Computed values

We ran rVV10 on the neutral point defect V_In in CuInHf2O6 in R3 (40-atom cell, chemical potentials of the pure elements) and found that its energy of formation is 2.94 eV.
We ran r²SCAN+D3(BJ) on a neutral Au vacancy in BaCaAu2Sb2 in P-3m1 (24-atom cell, from the pure elements) and found that its energy of formation is 0.76 eV.
We ran GGA-PBEsol on In substituting for Zn (8-fold site) in Ca4Zn3Sn in R-3m (1 in 12) and found that its ΔE_sub is -0.74 eV.
When the point defect Re_Mo in rhombohedral MoB2 (1 of 8 replaced) is calculated with r²SCAN, the length of lattice vector a is 3.011 Å, the c is 20.80 Å, the mean distance between the dopant and its 10 nearest neighbours is 2.332 Å and the volumetric strain based on volume per atom is -0.462 %.
When V4Co4Si3Ge in P-43m is calculated with SCAN (remark: doubtful: it includes the strain energy of another functional's geometry), the formation energy is -0.56 eV/atom.
We ran optB88-vdW on a (001)-oriented film of ScZnIn2 (thickness ≈ 7 Å, indexed as {0001} in the underlying hexagonal cell, Ga substituted for the outermost In) and found that its work function φ is 4.02 eV.
When the (110) surface of FeCu8 in I4/mmm (10.7 Å film) is calculated with r²SCAN+rVV10 (remark: not the ground state; doubtful: it includes the strain energy of another functional's geometry), the surface energy per unit area is 1.96 J/m2.
When a (100) film of Au2Cu8Si (about 13 Å thick (on the ordered crystal's own axes)) is calculated with HSE, the average DOS within approximately ±0.2 eV of the Fermi level is 0.236 states/eV per atom.